Calculated properties

At the r2SCAN+rVV10 level, Cs$_2$ThPo$_3$ (C2/m, monoclinic) shows a minimum Th–Po interatomic distance of 3.24 angstrom and a minimum Cs–Po interatomic distance of 3.68 angstrom.
At the r2SCAN level, Ni9Ga2Sb (P4/mmm) shows a Ni 3d projected DOS at the Fermi level (states/eV per Ni atom) of 0.56, a Ga 4s projected DOS at the Fermi level (states/eV per Ga atom) of 0.034, a Ga 4p projected DOS at the Fermi level (states/eV per Ga atom) of 0.080, a Sb 5s projected DOS at the Fermi level (states/eV per Sb atom) of 0.007 and a Sb 5p projected DOS at the Fermi level (states/eV per Sb atom) of 0.093.
At the r2SCAN+U shifted to the HSE06 gap level, NiPdTeO6 (P42nm) shows a calculated E$_{onset}$ − E$_g$ of 0.35 eV, an energy at which direct absorption first reaches 10 per micrometre of 2.52 eV, a direct-transition absorption coefficient α(589 nm) of 0.052 per μm and an ideal solar cell efficiency η (thickness L = 0.5 μm, direct absorption) of 15.4 %.
At the r2SCAN level, HfTi$_3$Sb$_2$ (I4mm, tetragonal) shows a bare Drude plasma energy of 3.30 eV, a lowest of the three principal unscreened plasma energies of 2.32 eV, a position of the lowest plasmon resonance of 17.64 eV, a quasi-static Q$_{LSPR}$ (−ε$_1$/ε$_2$) at 633 nm of 0.08, a total solar absorptance of an opaque surface of 46 % and a daylight transmittance of a 10 nm film of 33 %.